Computed values

Si(111):H, reaction SnCl2(g) + H* → SnHCl2* (insertion in a surface bond) at a surface Si atom, periodic cell with a 1.15 nm² cross section by transition-state theory on HSE06-D3(BJ)//r2SCAN+rVV10 with a ωB97M-V cluster correction (remark: not checked against measurements) → log10 of the rate constant of crossing the barrier in s⁻¹ (from the adsorbed state, 800 °C) 4.9, log10 of the rate constant of crossing the barrier in s⁻¹ (from the adsorbed state, 1000 °C) 6.1
(0001) face of beta-Si3N4 carrying 6.0 NH2 and 6.0 NH groups per square nanometer, etch step (*N)2(*NH)Si(SH) + HF(g) → (*N)2(*NH)SiF + H2S(g) (HF replacing SH), periodic slab with a lateral area of 1.50 nm² by transition-state theory on RPBE//r2SCAN+rVV10 (remark: r2SCAN+rVV10 missed its lab check on barriers) → log10 of the rate constant of crossing the barrier in s⁻¹ (from the adsorbed state, 25 °C) -23.5, log10 of the rate constant of crossing the barrier in s⁻¹ (from the adsorbed state, 250 °C) -8.0, log10 of the rate constant of crossing the barrier in s⁻¹ (from the adsorbed state, 600 °C) 0.3
hydroxylated monoclinic HfO2(-111), with 2.3 terminal OH and 2.3 bridging OH per nm², reaction O-H* + O-AlMe2* → (O)2AlMe* + CH4 (later ligand exchange; following O-H* + AlMe3 → O-AlMe2* + CH4; the grafted Al is bonded to one O and one OH of the surface), periodic cell with a 1.31 nm² cross section by transition-state theory on HSE06-D3(BJ)//r2SCAN+rVV10 (remark: r2SCAN+rVV10 missed its lab check on barriers) → log10 of the rate constant of crossing the barrier in s⁻¹ (100 °C) -3.6, log10 of the rate constant of crossing the barrier in s⁻¹ (200 °C) 0.0, log10 of the rate constant of crossing the barrier in s⁻¹ (300 °C) 2.4, log10 of the rate constant of crossing the barrier in s⁻¹ (400 °C) 4.0
LaF3 surface with (0001) orientation, ligand transfer F* + MoO2Cl2 → Cl* + MoO2FCl, which hands Cl to a top La atom (originally bonded to 9 F), lateral cell area of 1.33 nm² by transition-state theory on rev-vdW-DF2//r2SCAN+rVV10 (remark: r2SCAN+rVV10 missed its lab check on barriers; a higher saddle may lie on the way; a lower path may exist; the products lie above the transition state) → log10 of the rate constant of crossing the barrier in s⁻¹ (from the adsorbed state, 150 °C) 9.5, log10 of the rate constant of crossing the barrier in s⁻¹ (from the adsorbed state, 250 °C) 10.0, log10 of the rate constant of crossing the barrier in s⁻¹ (from the adsorbed state, 350 °C) 10.4
(101)-oriented alpha-cristobalite SiO2 with a silanol number of 4.9 OH/nm2 (all single silanols), reaction O-WF3(OH)2* + H2O → O-WF2(OH)3* + HF (co-reactant's ligand exchange; following O-H* + WF6 → O-WF5* + HF and then O-WF5* + H2O → O-WF4(OH)* + HF and then O-WF4(OH)* + H2O → O-WF3(OH)2* + HF; the grafted W is bonded to one O of the surface), periodic cell with a 1.63 nm² cross section by transition-state theory on HSE06-D3(BJ)//r2SCAN+rVV10 (remark: r2SCAN+rVV10 missed its lab check on barriers; a higher saddle may lie on the way) → log10 of the rate constant of crossing the barrier in s⁻¹ (from the adsorbed state, 300 °C) 1.8, log10 of the rate constant of crossing the barrier in s⁻¹ (from the adsorbed state, 400 °C) 3.3
H-terminated Ge(001)-(2×1) except at the reaction site, reaction F* + H* → HF(g) (recombinative desorption) at facing atoms of two dimer rows (Ge-F and Ge-H), 2.56 nm² slab cell by transition-state theory on rev-vdW-DF2//r2SCAN+rVV10 (remark: r2SCAN+rVV10 missed its lab check on barriers; a state with two lone dangling bonds may have a lower, spin-polarized form) → log10 of the rate constant of crossing the barrier in s⁻¹ (300 °C) -1.5, log10 of the rate constant of crossing the barrier in s⁻¹ (400 °C) 0.7, log10 of the rate constant of crossing the barrier in s⁻¹ (500 °C) 2.4
Re(0001) clean surface, reaction WCl5 → WCl4* + Cl* (dissociative adsorption), 1.05 nm² slab cell by transition-state theory on rev-vdW-DF2//r2SCAN+rVV10 (remark: r2SCAN+rVV10 missed its lab check on barriers; a barrierless path may exist; a lower path may exist) → log10 of the rate constant of crossing the barrier in s⁻¹ (from the adsorbed state, 100 °C) 11.7, log10 of the rate constant of crossing the barrier in s⁻¹ (from the adsorbed state, 200 °C) 11.9, log10 of the rate constant of crossing the barrier in s⁻¹ (from the adsorbed state, 300 °C) 11.9, log10 of the rate constant of crossing the barrier in s⁻¹ (from the adsorbed state, 400 °C) 12.0
clean GaAs(111)B(2×2) slab, reaction Ga(C2H5)3(g) → Ga(C2H5)2* + C2H5* (dissociative adsorption) at two atoms of one trimer (bare As and bare As), 1.66 nm² slab cell by transition-state theory on HSE06-D3(BJ)//r2SCAN+rVV10 (remark: r2SCAN+rVV10 missed its lab check on barriers) → log10 of the rate constant of crossing the barrier in s⁻¹ (from the adsorbed state, 400 °C) 1.7, log10 of the rate constant of crossing the barrier in s⁻¹ (from the adsorbed state, 550 °C) 3.7, log10 of the rate constant of crossing the barrier in s⁻¹ (from the adsorbed state, 700 °C) 5.0